Relaxed structures from a DFT study of Cl on C's site next to a vacancy of Si in SiC (P63mc)

They can include metastable forms and reference structures, such as a clean host or a free molecule. Learned potentials proposed many of the starting structures, and made any amorphous part.

A periodic cell (C199ClSi199, charge -1), relaxed in r2SCAN:
399
Lattice="15.3893 0 0 -7.6947 13.3275 0 0 0 20.1545" pbc="T T T"
Si 6.157 0.001 -0.001
Si 4.618 2.666 -0.001
Si 7.695 2.666 -0.001
Si 3.079 5.332 -0.001
Si 6.156 5.331 0
Si 9.232 5.331 0
Si 1.54 7.997 -0.001
Si 4.617 7.997 0
Si 7.694 7.996 0
Si 10.77 7.996 -0.001
Si -3.079 10.662 -0.001
Si 0.001 10.663 -0.001
Si 3.078 10.662 -0.001
Si 6.155 10.661 0
Si 9.232 10.66 -0.001
C 3.078 -0.001 1.886
C 6.155 0 1.889
C 9.231 -0.001 1.885
C 1.538 2.665 1.885
C 4.616 2.665 1.889
C 7.692 2.666 1.888
C 10.768 2.666 1.883
C 13.847 2.664 1.881
C -0.001 5.331 1.885
C 3.078 5.331 1.89
C 6.154 5.331 1.891
C 9.231 5.331 1.889
C 12.308 5.332 1.883
C -1.54 7.998 1.886
C 1.538 7.997 1.889
C 4.615 7.996 1.891
C 7.693 7.996 1.89
C 10.77 7.997 1.887
C -3.079 10.662 1.888
C -0.001 10.662 1.889
C 3.076 10.66 1.888
C 6.154 10.66 1.889
C 9.232 10.66 1.887
C 4.614 13.324 1.883
C 7.693 13.324 1.883
Si -0.004 1.773 2.508
Si 3.078 1.775 2.512
Si 6.155 1.777 2.52
Si 9.23 1.776 2.517
Si 12.305 1.773 2.509
Si -1.545 4.441 2.508
Si 1.538 4.442 2.51
Si 4.616 4.442 2.52
Si 7.694 4.442 2.522
Si 10.77 4.442 2.519
Si -3.081 7.109 2.515
Si -0.003 7.11 2.512
Si 3.077 7.108 2.52
Si 6.155 7.108 2.522
Si 9.232 7.107 2.522
Si -4.619 9.773 2.52
Si -1.54 9.774 2.518
Si 1.538 9.774 2.52
Si 4.616 9.774 2.522
Si 7.693 9.773 2.522
Si -6.157 12.436 2.515
Si -3.078 12.438 2.518
Si 0 12.439 2.519
Si 3.075 12.437 2.517
Si 6.153 12.438 2.519
C -0.005 1.773 4.399
C 3.079 1.773 4.411
C 6.152 1.776 4.416
C 9.226 1.775 4.407
C 12.298 1.769 4.395
C -1.545 4.44 4.399
C 1.536 4.441 4.41
C 4.614 4.442 4.418
C 7.693 4.442 4.417
C 10.77 4.442 4.411
C -3.08 7.112 4.406
C -0.003 7.112 4.411
C 3.075 7.107 4.418
C 6.154 7.107 4.417
C 9.232 7.107 4.416
C -4.618 9.773 4.414
C -1.54 9.774 4.413
C 1.536 9.771 4.416
C 4.615 9.773 4.417
C 7.693 9.773 4.416
C -6.154 12.435 4.406
C -3.078 12.438 4.413
C -0.003 12.438 4.414
C 3.072 12.434 4.407
C 6.154 12.438 4.411
Si 6.155 -0.001 5.039
Si 9.233 0 5.041
Si 1.537 2.654 5.004
Si 4.616 2.664 5.038
Si 7.695 2.664 5.042
Si 10.765 2.661 5.038
Si 13.827 2.652 5.011
Si -3.082 5.336 5.035
Si -0.011 5.336 5.004
Si 3.077 5.331 5.036
Si 6.157 5.331 5.041
Si 9.235 5.329 5.046
Si -1.547 7.999 5.035
Si 1.537 7.998 5.038
Si 4.617 7.998 5.041
Si 7.694 7.997 5.043
Si 10.77 7.996 5.041
Si -3.08 10.661 5.038
Si -0.002 10.663 5.039
Si 3.076 10.663 5.042
Si 6.155 10.665 5.046
Si 9.232 10.661 5.041
Si -7.693 13.322 5.034
Si -4.619 13.32 5.035
Si 4.609 13.324 5.038
C 6.155 0 6.928
C 13.818 2.647 6.888
C 1.535 2.658 6.92
C 4.608 2.663 6.929
C 7.69 2.665 6.928
C 10.764 2.657 6.905
C -3.075 5.344 6.906
C -0.008 5.332 6.92
C 3.072 5.328 6.934
C 6.152 5.33 6.93
C 9.235 5.329 6.931
C -1.54 7.999 6.925
C 1.533 7.991 6.929
C 4.613 7.995 6.93
C 7.692 7.995 6.93
C 10.77 7.997 6.927
C -3.078 10.663 6.926
C -0.001 10.662 6.928
C 3.075 10.659 6.928
C 6.154 10.665 6.931
C 9.233 10.66 6.927
C -7.683 13.324 6.906
C -4.615 13.326 6.925
C 1.536 13.326 6.925
C 4.604 13.325 6.905
Si -0.043 3.53 7.288
Si 1.531 0.867 7.549
Si -1.562 6.224 7.549
Si 4.618 0.883 7.559
Si 7.698 0.888 7.561
Si 10.78 0.893 7.559
Si 13.846 0.852 7.598
Si 9.243 3.547 7.573
Si 3.074 3.552 7.551
Si 6.156 3.552 7.559
Si 12.277 3.569 7.598
Si 1.535 6.218 7.551
Si 4.618 6.221 7.561
Si 7.698 6.217 7.563
Si 10.776 6.216 7.573
Si -3.085 8.886 7.557
Si -0.005 8.889 7.559
Si 3.076 8.887 7.559
Si 6.155 8.89 7.563
Si 9.233 8.885 7.562
Si -4.62 11.545 7.557
Si -1.539 11.551 7.559
Si 1.54 11.554 7.561
Si 4.615 11.562 7.573
Si 7.693 11.556 7.573
C 13.869 0.71 9.369
C 1.551 0.861 9.45
C 10.779 0.892 9.446
C 12.166 3.66 9.369
C -1.557 6.244 9.45
C 4.62 0.883 9.456
C 7.695 0.887 9.455
C 9.206 3.545 9.461
C 3.065 3.551 9.455
C 6.142 3.553 9.454
C 1.529 6.21 9.455
C 4.606 6.214 9.457
C 7.688 6.218 9.456
C 10.76 6.258 9.463
C -3.086 8.895 9.454
C -0.004 8.891 9.456
C 3.07 8.874 9.454
C 6.151 8.881 9.456
C 9.231 8.884 9.456
C -4.613 11.54 9.454
C 4.595 11.532 9.461
C 7.721 11.521 9.463
C -1.539 11.551 9.455
C 1.537 11.552 9.455
Cl -0.276 3.395 9.568
Si 6.168 -0.001 10.079
Si 9.255 0.013 10.072
Si 12.358 0.033 10.054
Si 4.637 2.654 10.086
Si 7.696 2.665 10.079
Si 10.824 2.69 10.054
Si 3.079 5.332 10.095
Si 6.156 5.33 10.079
Si 9.239 5.324 10.072
Si 12.277 5.289 10.067
Si -1.556 8.026 10.083
Si 1.539 8.021 10.086
Si 4.616 7.998 10.079
Si 7.693 7.996 10.077
Si 10.76 8.002 10.083
Si 9.232 10.649 10.083
Si -3.075 10.664 10.08
Si 0.005 10.673 10.079
Si 3.078 10.664 10.079
Si 6.152 10.671 10.072
Si -4.601 13.299 10.083
Si 7.641 13.32 10.067
Si 1.722 2.522 10.177
Si -0.033 5.562 10.177
C 6.159 0 11.969
C 9.24 0.004 11.964
C 12.32 0.007 11.96
C 1.55 2.659 11.991
C 4.621 2.663 11.972
C 7.696 2.665 11.969
C 10.782 2.67 11.96
C -3.078 5.338 11.968
C 0 5.345 11.991
C 3.079 5.332 11.973
C 6.156 5.331 11.968
C 9.235 5.333 11.967
C -4.616 8.003 11.972
C -1.54 8.003 11.972
C 1.539 8.002 11.972
C 4.616 7.997 11.968
C 7.695 7.997 11.968
C -6.15 10.66 11.972
C -3.076 10.664 11.97
C 0.002 10.666 11.969
C 3.078 10.664 11.969
C 6.157 10.663 11.967
C -7.69 13.324 11.968
C -4.612 13.324 11.972
C -1.517 2.678 12.131
Si -0.05 1.781 12.602
Si 3.096 1.764 12.624
Si 6.169 1.776 12.601
Si 9.257 1.786 12.587
Si 12.36 1.805 12.566
Si -1.561 4.398 12.602
Si 1.543 4.445 12.608
Si 4.624 4.442 12.602
Si 7.703 4.442 12.594
Si 10.783 4.435 12.59
Si -3.083 7.098 12.597
Si -0.003 7.131 12.624
Si 3.081 7.115 12.602
Si 6.159 7.11 12.597
Si 9.236 7.106 12.595
Si -4.617 9.774 12.603
Si -1.538 9.78 12.602
Si 1.545 9.786 12.601
Si 4.62 9.782 12.594
Si 7.694 9.777 12.595
Si -6.167 12.44 12.597
Si -3.072 12.437 12.602
Si 0.012 12.446 12.596
Si 3.097 12.455 12.587
Si 6.154 12.452 12.59
C 0.028 1.762 14.516
C 3.087 1.775 14.506
C 6.158 1.778 14.496
C 9.234 1.779 14.49
C 12.295 1.768 14.502
C 1.536 4.441 14.497
C 4.617 4.443 14.496
C 7.696 4.444 14.493
C 10.776 4.444 14.495
C -1.539 4.475 14.516
C -3.079 7.115 14.496
C 0.002 7.117 14.506
C 3.078 7.109 14.496
C 6.156 7.109 14.493
C 9.234 7.109 14.494
C -4.614 9.775 14.498
C -1.537 9.777 14.497
C 1.541 9.776 14.496
C 4.618 9.774 14.493
C 7.696 9.774 14.494
C -6.15 12.435 14.496
C -3.074 12.439 14.497
C 0.003 12.441 14.493
C 3.079 12.439 14.49
C 6.159 12.442 14.495
Si 0.006 0.001 15.121
Si 6.16 0 15.116
Si 9.24 0.004 15.11
Si 12.31 0.009 15.112
Si -1.539 2.666 15.075
Si 1.537 2.656 15.126
Si 4.623 2.665 15.121
Si 7.702 2.666 15.113
Si 10.78 2.661 15.112
Si -3.075 5.336 15.121
Si -0.01 5.334 15.126
Si 3.076 5.33 15.118
Si 6.16 5.332 15.115
Si 9.24 5.329 15.113
Si -4.616 7.998 15.115
Si -1.544 8 15.12
Si 1.542 8.003 15.121
Si 4.619 8 15.115
Si 7.697 7.998 15.114
Si -6.155 10.663 15.115
Si -3.077 10.663 15.118
Si 0.002 10.666 15.116
Si 3.081 10.669 15.113
Si 6.157 10.669 15.113
Si -4.617 13.322 15.12
C 3.079 0 17.009
C 6.157 0.001 17.007
C 9.235 0.001 17.004
C -1.538 2.667 16.994
C 1.544 2.669 17.014
C 4.619 2.667 17.009
C 7.696 2.667 17.005
C 10.77 2.668 17.008
C 0.005 5.335 17.014
C 3.079 5.332 17.007
C 6.156 5.332 17.006
C 9.233 5.333 17.006
C 12.307 5.335 17.013
C -4.618 7.997 17.007
C -1.539 7.998 17.009
C 1.541 7.998 17.009
C 4.617 7.997 17.006
C 7.694 7.997 17.006
C -6.156 10.661 17.007
C -3.077 10.663 17.008
C 0.001 10.664 17.007
C 3.079 10.663 17.005
C 6.156 10.661 17.006
C 4.618 13.325 17.008
C 7.696 13.322 17.013
Si 1.537 0.888 17.635
Si 4.618 0.889 17.636
Si 7.698 0.89 17.633
Si 10.776 0.891 17.631
Si 13.85 0.892 17.628
Si -0.004 3.552 17.63
Si 3.079 3.555 17.638
Si 6.159 3.555 17.635
Si 9.236 3.555 17.634
Si 12.314 3.552 17.628
Si -1.54 6.218 17.635
Si 1.54 6.22 17.638
Si 4.618 6.221 17.635
Si 7.696 6.22 17.634
Si 10.771 6.219 17.637
Si -3.079 8.885 17.636
Si 0 8.887 17.636
Si 3.08 8.888 17.635
Si 6.157 8.886 17.634
Si 9.233 8.885 17.635
Si -4.618 11.55 17.636
Si 7.693 11.55 17.637
Si -1.538 11.551 17.636
Si 1.542 11.553 17.633
Si 4.619 11.553 17.634
C 1.539 0.888 19.532
C 4.617 0.889 19.532
C 7.694 0.889 19.53
C 10.772 0.888 19.529
C 13.85 0.888 19.528
C -0.001 3.554 19.53
C 3.079 3.556 19.534
C 6.155 3.555 19.532
C 9.231 3.556 19.531
C 12.311 3.554 19.528
C -1.54 6.221 19.532
C 1.541 6.221 19.534
C 4.617 6.22 19.532
C 7.693 6.22 19.532
C 10.769 6.221 19.533
C -3.079 8.885 19.532
C 0 8.886 19.532
C 3.078 8.885 19.532
C 6.155 8.884 19.532
C 9.232 8.884 19.531
C -4.618 11.55 19.532
C 4.617 11.548 19.531
C 7.694 11.548 19.533
C -1.539 11.551 19.532
C 1.539 11.55 19.53
Si 12.311 -0.001 20.149
Si 1.538 2.666 20.149
Si 10.771 2.666 20.149
Si 13.848 2.665 20.147
Si -0.001 5.331 20.149
Si 12.309 5.33 20.15
Si 7.692 13.326 20.15
Si 3.077 0 20.152
Si 9.234 0.001 20.152
Si -1.54 7.997 20.152
